Calculated properties

Crystal & Symmetry & System & Functional & Remark & Result \\
\hline
hafnium zirconate & Pc & Ga_Hf–Hᵢ center, polar orthorhombic, layer-by-layer Hf/Zr ordering on (001), defect charge -2 & DFT (r2SCAN) & - & Bader charge of Hf (one atom 3.7 Å from the defect's centre) 2.65 e; Bader charge of Hf (one atom 4.5 Å from the defect's centre) 2.65 e; Bader charge of O (one atom 4.5 Å from the defect's centre) -1.35 e; Bader charge of O (one atom 4.7 Å from the defect's centre) -1.35 e; Bader charge of Zr (one atom 5.2 Å from the defect's centre) 2.67 e \\
α-cristobalite SiO₂(101) surface with 4.9 single silanol groups per nm² & - & Hf atom (in Cl3HHfLaO2; bonded to O and 3 Cl, and to O of the surface) of the adsorbed product of the step La-O-H* + HfCl4 → La-O-HfCl3* + HCl (earlier: LaCp3 binds at O-H and loses Cp as CpH, then H2O replaces the grafted group's Cp with OH, releasing CpH (twice)), adsorbate coverage of 0.61 per nm² & r2SCAN on r2SCAN+rVV10 geometries & the product may have lower forms; less sure, as electrons probably drifted into a level that the hole pulls down & Bader charge of Hf (with the core hole, counting its charge) 2.48 e; adsorbate's gain of Bader electrons with the core hole (which overstates the charge transfer) 0.14 \\
hydroxylated monoclinic HfO₂ (1̄11) facet with 2.3 terminal OH and 2.3 μ-OH groups per nm² & - & surface Hf atom (bonded to 6 O, and to Cl of the adsorbate; 1.6 Å below the adsorbate-free surface's top heavy atom; one of 2 alike) beside intact adsorbed TaCl5, adsorbate coverage of 0.76 per nm² & r2SCAN on r2SCAN+rVV10 geometries & a bond of the surface opens & Bader charge of Hf (ground state) 2.64 e; Bader charge of Hf (with the core hole, counting its charge) 2.77 e \\
titanium mononitride & Fm3̄m & substitutional Hf on the Ti site at the coherent (111) twin boundary with the mirror plane on the cation layer & DFT (r2SCAN) & - & Bader charge of Hf (on the site nearest the fault plane) 1.98 e; distance from Hf to its nearest atom (on the site nearest the fault plane) 2.196 Å; Bader charge of Hf (far from the fault) 2.18 e; distance from Hf to its nearest atom (far from the fault) 2.16 Å; relaxation volume (far from the fault) 5.0 Å³ \\
TiN(001)/a-HfO₂/TiN(001) (+5.2 O/nm²) & - & Hf atom (bonded to 6 O at 2.03 to 2.38 Å and 1 Cl at 2.64 Å; bonded to the added Cl; 3.5 Å into the amorphous HfO2 from the electrode's outer plane) at interstitial Cl (2.3 Å into the amorphous HfO2 from the electrode's outer plane) in a stack & DFT (r2SCAN) & one small model of the interface; the stack has a lower, rebuilt form; includes a wider rearrangement of the stack & Bader charge of Hf (ground state) 2.70 e; gain of electrons on the atom with a core hole (in the bands within about 1 eV of the Fermi level) 0.20 \\
bare InP(110) & - & Hf atom (in Cl3Hf; bonded to 3 Cl, and to P of the surface) of the adsorbed product of the step HfCl4 → HfCl3* + Cl*, coverage 0.68 per nm² & r2SCAN on r2SCAN+rVV10 geometries & the product may have lower forms; less sure, as electrons probably drifted into a level that the hole pulls down & Bader charge of Hf (with the core hole, counting its charge) 2.00 e; adsorbate's gain of Bader electrons with the core hole (which overstates the charge transfer) 0.69 \\
gaseous tetrakis(tert-butoxo)hafnium (Hf(OtBu)4) & - & Hf atom (bonded to 4 O), single molecule in vacuum & r2SCAN on r2SCAN+rVV10 geometries & - & Bader charge of Hf (ground state) 2.55 e; Bader charge of Hf (with the core hole, counting its charge) 2.69 e \\
nickel monoaluminide & Pm3̄m & substitutional Hf on the Ni sublattice at an anti-phase boundary on (112), 1/2[111̄] translation across the fault plane & DFT (r2SCAN) & - & Bader charge of Hf (on the site nearest the fault plane) 0.98 e; distance from Hf to its nearest atom (on the site nearest the fault plane) 2.536 Å; Bader charge of Hf (far from the fault) 0.86 e; distance from Hf to its nearest atom (far from the fault) 2.651 Å; relaxation volume (far from the fault) 16.0 Å³ \\
(2×1)-reconstructed Si(100) surface with one Si–NH₂ and one Si–H per dimer, all Si–NH₂ on the same side of the row & - & Hf atom (in C9H24HfN3; bonded to 3 N, and to 2 N of the surface) of the adsorbed product of the step N-H* + Hf(NEtMe)4 → N-Hf(NEtMe)3* + HNEtMe, adsorbate coverage of 0.85 per nm² & r2SCAN on r2SCAN+rVV10 geometries & the product may have lower forms & Bader charge of Hf (ground state) 2.39 e \\
hafnium interstitial in amorphous Ru₅₀Ta₅₀ & - & atom relaxed after insertion at the largest voids, unweighted mean over sites & DFT (r2SCAN) & a learned potential made the glass & Bader charge of Hf (at the easiest hop's saddle) 1.25 e; Bader volume of Hf (at the easiest hop's saddle) 14.2 Å³; magnetic moment of Hf (at the easiest hop's saddle) 0.0 μB; distance from Hf to its nearest atom (at the easiest hop's saddle) 2.53 Å \\
β-Si3N4(0001) with 6.0 OH and 6.0 NH per nm² & - & Hf atom (in Cl3Hf; bonded to 3 Cl, and to O of the surface) of the adsorbed product of the step O-H* + HfCl4 → O-HfCl3* + HCl, coverage 0.67 per nm² & r2SCAN on r2SCAN+rVV10 geometries & the surface is metastable, as it has a lower form; the product may have lower forms & Bader charge of Hf (ground state) 2.39 e \\
Hf adatom on free-standing 1H-MoS₂ monolayer with a θ = 21.8° 5-7 tilt GB featuring S-S bonds & - & where the atom settles on the sheet & r2SCAN+rVV10 & - & Bader charge of Hf 1.78 e; Hirshfeld moment of Hf 0.07 μB; net spin moment 2 μB; shortest Hf-S distance 2.48 Å; shortest Hf-Mo distance 2.71 Å \\
monoclinic HfO2(010) between Pt(111) electrodes & - & Hf atom (bonded to 7 O at 2.05 to 2.22 Å; 5.3 Å into the monoclinic HfO2(010) from the electrode's outer plane) in a stack & DFT (r2SCAN) & one small model of the interface & Bader charge of Hf (ground state) 2.73 e; gain of electrons on the atom with a core hole (in the bands within about 1 eV of the Fermi level) 0.09 \\
one Hf atom on free-standing graphene with a hexavacancy (one ring removed) & - & where the atom settles on the sheet & r2SCAN+rVV10 & - & Bader charge of Hf 2.21 e; Hirshfeld moment of Hf 0.08 μB; net spin moment 1.07 μB; shortest Hf-C distance 2.26 Å \\
TaC(001)/m-HfO₂(001)/TaC(001) stack & - & Hf atom (bonded to 6 O at 1.98 to 2.17 Å; 3.4 Å into the monoclinic HfO2(001) from the electrode's outer plane) in a stack & DFT (r2SCAN) & one small model of the interface & Bader charge of Hf (ground state) 2.66 e; gain of electrons on the atom with a core hole (in the bands within about 1 eV of the Fermi level) 0.73 \\
bare RuAl(110) & - & Hf atom (in Cl3Hf; bonded to 3 Cl, and to 2 Ru and Al of the surface) of reacted HfCl4 (split into Cl3Hf (on Al and Ru) and Cl (on Al and Ru)), coverage 1.00 per nm² & r2SCAN on r2SCAN+rVV10 geometries & other products may be lower & Bader charge of Hf (ground state) 2.00 e; Bader charge of Hf (with the core hole, counting its charge) 1.69 e; adsorbate's gain of Bader electrons with the core hole (which overstates the charge transfer) 1.10 \\
hydroxylated wurtzite ZnO(0001), with 5.6 bridging OH per nm² & - & Hf atom (in Cl3Hf; bonded to 3 Cl, and to 2 O of the surface) of the adsorbed product of the step O-H* + HfCl4 → O-HfCl3* + HCl, coverage 0.92 per nm² & r2SCAN on r2SCAN+rVV10 geometries & the slab has an unscreened polarization field; the product may have lower forms & Bader charge of Hf (ground state) 2.43 e; Bader charge of Hf (with the core hole, counting its charge) 2.51 e; adsorbate's gain of Bader electrons with the core hole (which overstates the charge transfer) 0.52 \\
titanium trialuminide & I4/mmm & vacancy-assisted hafnium migration, substitutional on the Al site, paired with V_Al & DFT (r2SCAN) & - & Bader charge of Hf (in the lowest state) 0.67 e; magnetic moment of Hf (in the lowest state) 0.03 μB; relaxation volume (in the lowest state) 3.4 Å³; shortest Hf-Ti distance (in the lowest state) 2.82 Å; shortest Hf-Al distance (in the lowest state) 2.82 Å \\
HfSiO4 & I41/amd & vacancy of O, charge 0, atom: Hf with 7 O at 2.10 to 2.25 Å, 2.1 Å from the defect & DFT (r2SCAN) & the vacancy's electrons may be shared out unevenly & Bader charge of Hf (ground state) 2.64 e; change in the Bader charge of Hf (from the perfect crystal) -0.10 e \\
pristine Mo(110) & - & Hf atom (in C6H18HfN3; bonded to 3 N, and to 2 Mo of the surface) of the adsorbed product of the step Hf(NMe2)4 → Hf(NMe2)3* + NMe2*, adsorbate coverage of 0.89 per nm² & r2SCAN on r2SCAN+rVV10 geometries & the product may have lower forms & Bader charge of Hf (ground state) 1.86 e; Bader charge of Hf (with the core hole, counting its charge) 1.44 e; adsorbate's gain of Bader electrons with the core hole (which overstates the charge transfer) 1.24 \\
hydroxylated (1̄11) surface of monoclinic ZrO₂ with 4.5 bridging OH groups per nm² & - & Hf atom (in C7H11HfN; bonded to N and 5 C, and to 2 O of the surface) of the adsorbed product of the step O-H* + O-Hf(C5H5)(NMe2)2* → (O)2Hf(C5H5)(NMe2)* + HNMe2 (earlier: HfCp(NMe2)3 binds at O-H and loses NMe2 as HNMe2), adsorbate coverage of 0.75 per nm² & r2SCAN on r2SCAN+rVV10 geometries & the product may have lower forms & Bader charge of Hf (ground state) 2.37 e; Bader charge of Hf (with the core hole, counting its charge) 2.40 e; adsorbate's gain of Bader electrons with the core hole (which overstates the charge transfer) 0.45 \\
copper & Fm3̄m & Hf_Cu at the ISF on the (111) plane & DFT (r2SCAN) & - & Bader charge of Hf (on the site nearest the fault plane) 1.56 e; distance from Hf to its nearest atom (on the site nearest the fault plane) 2.61 Å; Bader charge of Hf (far from the fault) 1.55 e; distance from Hf to its nearest atom (far from the fault) 2.608 Å; relaxation volume (far from the fault) 10.9 Å³ \\
Ge(100)-(2×1) with two H atoms per dimer, one at each end & - & Hf atom (in C6H18HfN3; bonded to 3 N, and to Ge of the surface) of the adsorbed product of the step Ge-H* + Hf(NMe2)4 → Ge-Hf(NMe2)3* + HNMe2, adsorbate coverage of 0.78 per nm² & r2SCAN on r2SCAN+rVV10 geometries & the product may have lower forms & Bader charge of Hf (ground state) 2.15 e \\
AlN(0001) with 75% OH and 25% H₂O on the top-layer Al sites & - & Hf atom (in Cl3Hf; bonded to 3 Cl, and to 3 O of the surface) of reacted HfCl4 (split into Cl3Hf (on O) and Cl (with no bond to the surface)), adsorbate coverage of 1.00 per nm² & r2SCAN on r2SCAN+rVV10 geometries & the slab has an unscreened polarization field; the surface is metastable, as it has a lower form; other products may be lower & Bader charge of Hf (ground state) 2.55 e; Bader charge of Hf (with the core hole, counting its charge) 2.60 e; adsorbate's gain of Bader electrons with the core hole (which overstates the charge transfer) 0.34 \\